Compound & Symmetry & Case & Theory & Remark & Result \\
\hline
LaMgGa intermetallic & No. 189 & holes & r²SCAN+SOC & The undoped crystal's own electrons and holes change the coefficient by 10 μV/K or more up to 10²⁰ per cm³ at 300 K, up to 10²¹ at 600 K and up to 10²¹ at 900 K, and the second set's often at heavier doping and lower temperature too. Those values, of which some even have their sign reversed, hang on the overlap, and on giving electrons and holes the same relaxation time. r2SCAN can close a real gap. HSE06 gives these bands no gap & S at carrier concentration 1e+18 cm⁻³ and T = 600 K -19 uV/K; S at carrier concentration 1e+19 cm⁻³ and T = 600 K -18 uV/K; S at carrier concentration 1e+20 cm⁻³ and T = 600 K -5 uV/K; S at carrier concentration 1e+21 cm⁻³ and T = 600 K 64 uV/K \\
Ca₂SeS & No. 166 & holes & HSE06+SOC & - & S at carrier concentration 1e+18 cm⁻³ and T = 600 K 568 uV/K; S at carrier concentration 1e+19 cm⁻³ and T = 600 K 373 uV/K; S at carrier concentration 1e+20 cm⁻³ and T = 600 K 198 uV/K; S at carrier concentration 1e+21 cm⁻³ and T = 600 K 77 uV/K \\
K3NO4 & Pnma & electrons & HSE06+SOC & - & S at carrier concentration 1e+18 cm⁻³ and T = 600 K -510 uV/K; S at carrier concentration 1e+19 cm⁻³ and T = 600 K -314 uV/K; S at carrier concentration 1e+20 cm⁻³ and T = 600 K -136 uV/K \\
TiSnO₄ (titanium tin oxide) & No. 109 & holes & HSE06+SOC & - & S at carrier concentration 1e+18 cm⁻³ and T = 600 K 651 uV/K; S at carrier concentration 1e+19 cm⁻³ and T = 600 K 453 uV/K; S at carrier concentration 1e+20 cm⁻³ and T = 600 K 259 uV/K; S at carrier concentration 1e+21 cm⁻³ and T = 600 K 98 uV/K \\